{"formula": "K4 Nb2 O7", "sg": "C2/m, No. 12", "xc": "r²SCAN0", "mean atomic volume [Å^3/atom]": 19.3}
{"formula": "Cd8 Hg7 Pt1 S8 Te8", "sg": "P1, No. 1", "case": "treated as non-magnetic", "xc": "r²SCAN+rVV10", "volumetric mass density [g/cm^3]": 6.74, "cohesive energy (E_coh) [eV/atom]": 2.45, "D(EF) [per eV per atom]": 0.116}
{"formula": "Al4 C4 Zr1", "sg": "P-3m1, No. 164", "case": "dilute S solute", "xc": "r²SCAN", "solution energy of S on the C site [eV]": -2.03, "heat of solution of sulfur on the carbon sublattice at the solubility limit [eV]": 0.07, "relaxation volume of S on the C site [Å3]": 9.4}
{"formula": "Ba2 Ge1 S10 Sb4", "sg": "P42/mbc, No. 135", "xc": "HSE", "calculated band-gap energy [eV]": 1.85}
{"formula": "F3 In1", "sg": "C2/m, No. 12", "xc": "r²SCAN", "E_form [eV/atom]": -2.71, "experimental value": "F3 In1 (R-3c): formation enthalpy -1189.9 kJ/mol (298 K)"}
{"formula": "SrZnOSe", "sg": "P63mc", "xc": "HSE", "mean atomic volume [Å^3/atom]": 20.8}
{"formula": "As1 Ga1 Y2", "sg": "Cmcm, No. 63", "case": "(010) face", "xc": "RPBE", "DFT-RPBE adsorption energy E_ads of O [eV]": -1.62}
{"formula": "Mo2 Ti1 V1", "sg": "Fm-3m, No. 225", "xc": "r²SCAN", "rigidity modulus [GPa]": 30, "Young's modulus of elasticity [GPa]": 87}
{"formula": "hcp Y", "sg": "P63/mmc", "case": "(0001) surface", "xc": "r²SCAN", "remark": "on (0001)", "dissociative adsorption barrier of gas-phase N2 (r2SCAN) [eV]": 0.00, "DFT-r2SCAN energy of side-by-side N2 dissociation products [eV]": -6.38}
{"formula": "τ-Ti3Co20B6", "case": "compare: mixture", "xc": "RPBE against the same mixture relaxed again", "ΔE_RPBE vs. competing-phase mixture [meV per atom]": 4}
{"formula": "pyrochlore La2Hf2O7", "sg": "Fd-3m", "case": "interstitial Li", "xc": "the study of a defect (r²SCAN, against HSE06's band edges)", "energy of formation of the defect with the Fermi energy at the gap centre, in the growth limit that favours it [eV]": -0.76, "formation energy of the interstitial with the Fermi level at midgap, referenced to the pure element [eV]": -0.83}
{"formula": "ordered Ga0.875Al0.125As", "sg": "F-43m, No. 216", "xc": "derived from a search for surface states (r²SCAN)", "bulk bandgap retention at the surface with a semilocal functional [%]": 100}
{"formula": "Pr3AsS5Cl2", "sg": "Cc", "xc": "r²SCAN+rVV10", "remark": "4f moments left out", "net spin moment [μB/atom]": 0.00}
{"formula": "Ba2 Hf1 O4", "sg": "I4/mmm, No. 139", "xc": "the study of doping limits (r²SCAN, against HSE06's band edges)", "upper limit of the Fermi level under n-type doping, measured down from the CBM [eV]": -0.25, "p-type pinning level E_pin − E_VBM [eV]": 0.74}
{"formula": "Al1 V1", "sg": "Cmmm, No. 65", "case": "(111) face", "xc": "r²SCAN", "r2SCAN-calculated hydrogen adsorption energy ΔE_H [eV]": -0.76, "r2SCAN-calculated chlorine adsorption energy ΔE_Cl [eV]": -1.89, "difference in adsorption energies (H minus Cl) at the r²SCAN level [eV]": 1.14}
{"formula": "sulvanite Cu3NbSe4", "xc": "r²SCAN", "volumetric mass density [g/cm^3]": 5.49, "decomposition energy (negative if stable) [meV per atom]": -95, "cohesive energy (E_coh) [eV/atom]": 4.14}